Computed values

With hybrid DFT (HSE06), we obtain for tetragonal NaAlSe₂ in I4/mcm a calculated minimum direct energy gap of 3.62 eV. With DFT (r2SCAN), we obtain for hexagonal La₁₂Ni₂₃Rh₃₆Be in P-6m2 a shear modulus μ of 71 GPa and a modulus of elasticity of 189 GPa. Calculations on triclinic Pt₁₈Sn₁₂Sb₂₄Cl in P1 (spin polarisation off) with DFT (r2SCAN) yield a mass per unit volume of 10.07 g cm⁻³, a cohesive energy Ec of 4.18 eV/atom and a density of states at the Fermi level of 0.264 per eV per atom. With r2SCAN+rVV10, we obtain for MgHgSeS in P3m1 a bulk modulus of 55 GPa. Calculations on CdV2O6 in Pbcn with r2SCAN+rVV10 yield an E_form of -2.33 eV/atom. With a calculation of effective masses (r2SCAN on HSE06's structure, without spin-orbit coupling), we obtain for orthorhombic Y₂Se₃ in Fddd a direction-averaged hole mass of 0.93 m_0, an effective hole mass mh* along the direction of smallest mass of 0.85 m_0, a mh* along the heaviest direction of 1.02 m_0, a valence-band DOS effective mass of 1.66 m_0, a splitting between the top two valence bands at the VBM of 0.01 eV and a smallest separation ΔE_min to the next band for near-edge hole states of 0.00 eV. With DFT (r2SCAN), we obtain for a (11-22) slab of trigonal Hf₆CN in P-31c a surface energy of 2.09 J/m2. With r2SCAN+rVV10, we obtain for YNiB4 in I4/mmm a bulk modulus of 199 GPa. With DFT (r2SCAN), we obtain for a (010) slab of orthorhombic Ag₇Al₃ in Pmmn a WF of 4.64 eV. With hybrid DFT (HSE06), we obtain for hexagonal ZnSc₃N₂ in P6₃/mmc a calculated band gap of 0.00 eV. Calculations on a (001) slab of monoclinic GeIr₂O₆ in C2/m with r2SCAN+rVV10 yield an ionization energy of 6.24 eV. Calculations on orthorhombic Mg₆NiO₈ in Cmmm with DFT (r2SCAN) yield an E_form of -2.53 eV/atom.